Simulation summary

| Crystal | Symmetry | Functional | Result |
|---|---|---|---|
| Mo2AlRh | I4/mmm | r²SCAN | ρ 9.114 g/cm³; mean nearest-neighbour distance 2.586 Å; lattice parameter along the a axis 3.656 Å; unit cell dimension c 8.771 Å; ⟨d⟩ from the Al site to its 12 NNs 2.765 Å |
| Ba₄Li₃AgP₄ | Imm2 | HSE06 | ρ 4.337 g/cm³; mean nearest-neighbour distance 2.853 Å; lattice parameter along the a axis 4.500 Å; lattice parameter b 17.51 Å; unit cell dimension c 7.790 Å; Ag–neighbour distance averaged over the 3 closest atoms 2.622 Å |